Computed values

Calculations on a defect pair of substitutional Ba on the Hf site and substitutional N on the O site in m-hafnium oxide (charge +2, spin 1/2, on the O site with 3 Hf at a mean 2.08 Å, about C1 symmetry, nucleus: O with 1 N at 1.36 Å, 2 Hf at 2.15 to 2.27 Å and 1 Ba at 2.54 Å, 1.36 Å from the atom with the most spin) with DD-PBE0 on HSE06 geometries yield an isotropic ¹⁷O hyperfine coupling a of -13.7 MHz, an axial ¹⁷O hyperfine coupling b (A∥ = a + 2b) of -25.8 MHz, a quadrupole coupling eQVzz/h of ¹⁷O of -11.3 MHz and a net spin on the atom (in its Voronoi cell) of 0.139 electrons.

Calculations on Ge on Al's site next to La on Al's site in alpha-Al2O3 (R-3c) (charge +2, spin 1/2, about C1 symmetry, nucleus: O with 4 Al at 1.88 to 2.24 Å and 1 O at 2.09 Å, with the most spin) with DD-PBE0 on HSE06 geometries yield an isotropic ¹⁷O hyperfine coupling a of -65.3 MHz, an axial ¹⁷O hyperfine coupling b (A∥ = a + 2b) of -93.2 MHz, a quadrupole coupling eQVzz/h of ¹⁷O of -9.45 MHz and a net spin on the atom (in its Voronoi cell) of 0.566 electrons.